Simulation summary

With GGA-PBEsol, we obtain for F diffusion along the coincidence interface of Rh(111) with bcc Ta(110) (matched at 6:5 surface cells, rotated by 19.5°, Ta strained by -0.4% and -2.4%) (remark: the same calculation in r2SCAN missed its lab check; an idealized interface; metastable, as the host can rebuild around the defect) a migration barrier of the pair of substitutional F and a vacancy on Rh sites (along [1-21]) of 1.51 eV.